DFT results

r2SCAN+SOC gives SnCu5 in #5 a near-Fermi-level density of states (DOS, window half-width ≈ 0.2 eV) of 0.277 states/eV per atom.